{"compound": "Y2Br5", "space_group": "P21/m", "method": "r2SCAN+rVV10 shifted to the HSE06 gap", "refractive index at long wavelengths": 2.31, "electronic permittivity": 5.34, "refractive index at 589 nm": 2.18, "birefringence at long wavelengths": 0.339, "birefringence at 589 nm": 0.403, "onset of direct absorption at 1 per μm [eV]": 1.15}
{"compound": "Fe5Na3O9", "space_group": "C2/c", "method": "r2SCAN", "Curie Weiss temperature [K]": -1430}